Computed values

| Crystal | Space group | Functional | Remark | net magnetic moment μ [μB per atom] |
|---|---|---|---|---|
| Mg4ZrN4 | P-1 | r2SCAN+rVV10 | - | 0.0 |
| Ba$_2$SrO$_3$ | No. 71 | r2SCAN+rVV10 | - | 0.0 |
| Ce$_4$As$_3$ | No. 220 | DFT (r2SCAN) | the magnetic order is undecided | 1.0 |
| h-yttrium indium oxide | - | DFT (r2SCAN) | - | 0.0 |
| Sc$_7$Cl$_{12}$ | No. 146 | DFT (r2SCAN) | - | 0.0 |
| Li$_2$SnSiS$_4$ | No. 8 | r2SCANh | - | 0.0 |
| SmFeAl$_4$ | No. 11 | DFT (r2SCAN) | 4f moments left out | 0.0 |
| Cd$_3$ZnTe$_4$ | No. 121 | B3LYP | - | 0.0 |
| NbRuSi | No. 46 | DFT (r2SCAN) | - | 0.0 |
| Al$_9$Si$_2$O$_{16}$(BO$_3$) | No. 8 | DFT (r2SCAN) | - | 0.0 |
| Mg$_2$PbBi$_2$ | No. 164 | optB86b-vdW | - | 0.0 |
| Co$_4$Ru$_3$ | No. 139 | DFT (r2SCAN) | the magnetic order is undecided | 0.0 |
| Sn$_4$Se$_3$S | No. 31 | r2SCAN+rVV10 | - | 0.0 |
| TiCo4Ga3 | I4/mmm | DFT (r2SCAN) | - | 0.0 |
| Pr$_3$O$_4$I | No. 63 | DFT (r2SCAN) | 4f moments left out | 0.0 |
| tetragonal strontium stannate | - | hybrid DFT (HSE06) | - | 0.0 |
| Tm$_6$MnSn$_2$S$_{14}$ | No. 143 | DFT (r2SCAN) | 4f moments left out; the magnetic order is undecided | 0.2 |
| CsNaTe | No. 129 | HSE06+D3 | - | 0.0 |
| Ag$_2$P$_3$ | No. 12 | DFT (r2SCAN) | - | 0.0 |
| Li$_3$MgAu$_2$ | No. 164 | DFT (r2SCAN) | - | 0.0 |
| BaTe2O6 | Cmcm | r2SCAN+rVV10 | - | 0.0 |
| Ba3Cu3Si2 | R-3m | rev-vdW-DF2 | - | 0.0 |
| Zr$_2$PTe$_2$ | No. 166 | optB86b-vdW | - | 0.0 |
| Cu$_2$CdGeTe$_3$S | No. 8 | hybrid DFT (HSE06) | - | 0.0 |
| Ca$_3$Ga$_2$Sn$_2$GeO$_{12}$ | No. 142 | hybrid DFT (HSE06) | - | 0.0 |
| KNaLaTaO5 | P4/nmm | r2SCAN+rVV10 | - | 0.0 |
| MgCd$_4$Te$_5$ | No. 82 | r2SCAN+rVV10 | - | 0.0 |
| Zr6PtBi2 | P-62m | DFT (r2SCAN) | - | 0.0 |
| Gd$_2$ZrO$_5$ | No. 15 | DFT (r2SCAN) | - | 0.0 |
| gamma-indium(III) selenide | - | DFT (r2SCAN) | - | 0.0 |
| umangite (Cu$_3$Se$_2$) | - | DFT (r2SCAN) | the magnetic order is undecided | 0.1 |
| CaHfPt$_2$ | No. 123 | DFT (r2SCAN) | - | 0.0 |